Calculated properties

PBE predicts that BaTiO2S in Pm has a shortest distance from O to its first shell of neighbours of 1.741 Å and a longest distance from O to its first shell of neighbours of 1.958 Å. LDA (VWN) gives bcc Hf a density of states within about 0.2 eV of the Fermi level of 1.873 states/eV per atom. PET-OMat-S (machine-learned potential) gives ordered InTe0.5S0.5 in P21/m (remark: doubtful) a highest zone-centre vibration of the computed cell of 285.0 cm⁻¹ and an energy relative to the Fmmm order of -2.175 meV/atom. PBEsol predicts that Pb6Se5Te in P-6m2 has a mean electron mass of 0.21 electron masses. LDA predicts that ordered Ge0.75Si0.25 in C2/m (+2% uniaxial strain along [001]) has a longest distance from Si to its first shell of neighbours of 2.422 Å and a mean transverse strain of -0.389 %. PET-OMat-S (machine-learned potential) predicts that Nb3Mo3C4 in P4mm (at 2.5 GPa) has a volume of 12.3 Å³ per atom. PBEsol predicts that Sr2FeVO6 in P4/mmm has an energy of formation of -2.47 eV per atom. PET-OMat-S (machine-learned potential) gives ScNbGa2 in P4/mmm a lowest optical phonon at the zone centre (negative if imaginary) of 116.9 cm⁻¹. PBEsol predicts that ZrTi2N3 in I4/mmm (-3% uniaxial strain along [100]) has a volume of 10.1 Å³ per atom. PBEsol gives AgAl in R-3m a lattice constant a of 2.920 Å, a lattice constant c of 13.18 Å, a density of 6.903 g/cm³, a mean distance to the nearest neighbour of 2.769 Å, a shortest distance from Ag to its first shell of neighbours of 2.769 Å and a longest distance from Ag to its first shell of neighbours of 2.920 Å. PBEsol gives Ga5P4As in R3m (-1.6% uniaxial strain along [1-100]) a lattice constant a of 3.835 Å, a lattice constant c of 47.59 Å, a density of 4.452 g/cm³, a mean distance to the nearest neighbour of 2.355 Å, a shortest distance from Ga to its first shell of neighbours of 2.350 Å and a longest distance from Ga to its first shell of neighbours of 2.441 Å. rev-vdW-DF2 gives NbMoSSe3 in P3m1 a density of states within about 0.2 eV of the Fermi level of 0.463 states/eV per atom. rev-vdW-DF2 predicts that rutile-type IrO2 (-2% uniaxial strain along [110]) has a density of states within about 0.2 eV of the Fermi level of 0.478 states/eV per atom. PBEsol gives La3FeAl2O9 in P4/mmm (at 12 GPa) (remark: doubtful: the k-mesh, or the interpolation on it, may be too coarse) a largest spin moment on one atom of 1.987 μB. WC gives a sheet of SnO (+0.5% uniaxial strain along a shortest lattice vector) a computed smallest direct gap of 3.213 eV. LAK predicts that Zr4WC5 in R-3m (+2% biaxial strain in the (0001) plane) has a density of states within about 0.2 eV of the Fermi level of 0.206 states/eV per atom.